Computed values

## YCuBC [P4/nmm], Mn substituting for Cu, 1 in 8
DFT-r2SCAN results
near-Fermi-level density of states (DOS, window half-width ≈ 0.4 eV): 0.267 states/eV per atom

## Hf<sub>2</sub>TaNbC<sub>4</sub> [R-3m], neutral C self-interstitial (C<sub>i</sub>), 32-atom simulation cell
DFT-r2SCAN results
near-Fermi-level density of states (DOS, window half-width ≈ 0.4 eV): 0.254 states/eV per atom

## orthorhombic RuB<sub>2</sub>
DFT-PBEsol results
near-Fermi-level density of states (DOS, window half-width ≈ 0.4 eV): 0.255 states/eV per atom

## La<sub>4</sub>PtSeS<sub>2</sub> [P2/m]
vdW-DF-C09 results
near-Fermi-level density of states (DOS, window half-width ≈ 0.4 eV): 0.663 states/eV per atom

## Ta4NbCN4 [P3m1], Mo substituting for Nb, 1 in 4
optB88-vdW results
near-Fermi-level density of states (DOS, window half-width ≈ 0.4 eV): 0.287 states/eV per atom

## NbMo<sub>3</sub>S<sub>4</sub>Se<sub>4</sub> [P-6m2], I substitutional on Se (ISe) (next to 3 Nb), 1-in-16 replacement
r2SCAN+D3(BJ) results
near-Fermi-level density of states (DOS, window half-width ≈ 0.4 eV): 0.175 states/eV per atom

## HfZrVTe2Se4 [P1]
r2SCAN+D3(BJ) results
near-Fermi-level density of states (DOS, window half-width ≈ 0.4 eV): 0.402 states/eV per atom
spin polarisation in the vicinity of the Fermi level: 59.81 %
largest local magnetic moment (spin contribution): 1.639 μB
alloy formation enthalpy from the R3 parent compounds HfZrVTe<sub>6</sub> and HfZrVSe<sub>6</sub>: 7.648 meV/atom

## NiAs-type SnCu [P6<sub>3</sub>/mmc], Ag substitutional on Sn (AgSn), 1-in-16 replacement
vdW-DF-C09 results
near-Fermi-level density of states (DOS, window half-width ≈ 0.4 eV): 0.323 states/eV per atom